Q: What does r2SCAN+rVV10 give for MoTeS₄ (P2/m, #10) (remark: doubtful: the cell and its end members may not have kept one structure)?
A: The formation energy referenced to the R3̄m phases of TeS₂ and MoS₂ is 27.60 meV atom⁻¹.

Task: estimate the rVV10 result for Mo₃TeS₈ (R3̄m, #166) (remark: doubtful: the cell and its end members may not have kept one structure).
Answer: formation energy referenced to the R3̄m phases of TeS₂ and MoS₂ 144.5 meV atom⁻¹